Relaxed structures from a DFT study of the aqueous equilibrium [Pt(C2H8N2)(H2O)2]²⁺ + C2H8N2 ⇌ [Pt(C2H8N2)2]²⁺ + 2 H2O; ligand, in any protonation state: ethylenediamine

They can include metastable forms and fragments. Learned potentials proposed many of the starting structures.

A dissolved species (4 C, 16 H, 4 N and 1 Pt atoms, charge +2, singlet), relaxed in B3LYP-D4 in a continuum of water:
25
pbc="F F F"
Pt -0.005 0.002 0
N -0.554 -1.35 -1.472
C -0.635 -2.721 -0.888
C -1.259 -2.606 0.489
N -0.5 -1.573 1.254
H 0.088 -1.344 -2.271
H -1.47 -1.076 -1.844
H -1.224 -3.383 -1.539
H 0.389 -3.114 -0.817
H -2.301 -2.265 0.414
H -1.24 -3.569 1.019
H 0.366 -1.981 1.624
H -1.041 -1.27 2.07
N 0.521 1.565 -1.255
C 0.632 2.828 -0.466
C 1.278 2.493 0.864
N 0.518 1.363 1.473
H 1.425 1.347 -1.689
H -0.142 1.688 -2.027
H 1.218 3.577 -1.018
H -0.385 3.216 -0.315
H 1.281 3.363 1.536
H 2.314 2.157 0.716
H 1.065 0.935 2.228
H -0.34 1.718 1.911

A dissolved species (4 C, 16 H, 4 N and 1 Pt atoms, charge +2, singlet), relaxed in B3LYP-D4 in a continuum of water:
25
pbc="F F F"
Pt 0 0 0
N -1.454 -1.467 -0.17
C -2.79 -0.893 0.17
C -2.86 0.505 -0.413
N -1.651 1.253 0.041
H -1.461 -1.813 -1.137
H -1.26 -2.282 0.42
H -3.594 -1.531 -0.222
H -2.868 -0.858 1.266
H -3.775 1.025 -0.097
H -2.835 0.467 -1.511
H -1.52 2.093 -0.531
H -1.788 1.585 1.003
N 1.651 -1.253 -0.042
C 2.86 -0.505 0.412
C 2.79 0.893 -0.169
N 1.454 1.467 0.171
H 1.52 -2.094 0.529
H 1.788 -1.584 -1.004
H 3.775 -1.025 0.096
H 2.835 -0.469 1.511
H 2.868 0.86 -1.265
H 3.594 1.531 0.223
H 1.461 1.812 1.138
H 1.26 2.282 -0.418

A dissolved species with 12 outer waters (4 C, 40 H, 4 N, 12 O and 1 Pt atoms, charge +2, singlet), relaxed in B3LYP-D4 in a continuum of water:
61
pbc="F F F"
Pt -0.022 0.115 0.594
N -1.347 -1.467 0.433
C -2.69 -1.054 0.931
C -2.935 0.38 0.503
N -1.759 1.187 0.919
H -1.423 -1.735 -0.56
H -1.041 -2.301 0.951
H -3.466 -1.728 0.541
H -2.681 -1.129 2.028
H -3.857 0.778 0.952
H -3.021 0.445 -0.591
H -1.74 2.096 0.427
H -1.799 1.407 1.926
N 1.741 -0.924 0.258
C 2.868 -0.153 0.842
C 2.684 1.296 0.43
N 1.294 1.714 0.778
H 1.725 -1.9 0.592
H 1.885 -0.991 -0.76
H 3.833 -0.544 0.484
H 2.831 -0.258 1.936
H 2.795 1.395 -0.659
H 3.416 1.954 0.919
H 1.258 2.053 1.744
H 1.014 2.502 0.187
O -3.238 5.558 -1.25
H -2.881 6.43 -1.482
H -3.69 5.261 -2.056
O 0.682 3.118 -2.083
H 0.799 3.683 -2.861
H 0.444 2.229 -2.436
O -0.354 4.333 2.168
H 0.607 4.44 2.101
H -0.662 4.168 1.24
O 1.356 -3.803 0.488
H 0.611 -3.946 1.111
H 1.999 -4.53 0.65
O -0.086 0.491 -2.651
H 0.74 -0.033 -2.797
H -0.201 0.448 -1.675
O -1.177 2.188 3.688
H -0.404 1.639 3.887
H -0.818 2.956 3.179
O -1.567 -1.919 -2.5
H -2.324 -2.068 -3.086
H -1.194 -1.046 -2.75
O 2.08 -1.18 -2.743
H 1.679 -2.084 -2.638
H 2.788 -1.266 -3.399
O 3.175 -5.864 0.908
H 3.959 -5.599 1.415
H 3.533 -6.218 0.078
O -1.323 3.782 -0.32
H -1.978 4.414 -0.693
H -0.647 3.623 -1.021
O 0.743 -3.468 -2.193
H 0.897 -3.605 -1.228
H -0.138 -3.041 -2.269
O -0.842 -3.868 2.173
H -0.663 -3.758 3.12
H -1.468 -4.607 2.119
